r²SCAN gives tetragonal HfP2Sc (P4/mmm) a density ρ of 6.515 g cm⁻³, a nearest-neighbor distance averaged over all atoms of 2.626 Å, an a-axis lattice constant of 3.721 Å, a lattice constant c of 5.253 Å and a ⟨dNN⟩ (Hf site, 6-fold coordination) of 2.630 Å.

r²SCAN gives tetragonal Mg2Te5Zn3 (I-4m2) a density ρ of 4.788 g cm⁻³, a nearest-neighbor distance averaged over all atoms of 2.688 Å, an a-axis lattice constant of 4.408 Å, a lattice constant c of 31.50 Å and a ⟨dNN⟩ (Te site, 4-fold coordination) of 2.710 Å.

r²SCAN gives monoclinic AgAl4CuSi2Sr2 (C2) a density ρ of 4.226 g cm⁻³, a nearest-neighbor distance averaged over all atoms of 2.681 Å, an a-axis lattice constant of 6.050 Å, a lattice constant b of 10.98 Å, a lattice constant c of 6.046 Å and a β (conventional cell) of 92.18 degrees.

r²SCAN gives tetragonal Cr5N2NiPt2 (I4/mmm) a density ρ of 10.26 g cm⁻³, a nearest-neighbor distance averaged over all atoms of 2.110 Å, an a-axis lattice constant of 5.537 Å, a lattice constant c of 7.785 Å, an average bond length from Ni to its 2 closest atoms of 1.928 Å and an average bond length from Cr to its 2 closest atoms of 1.959 Å.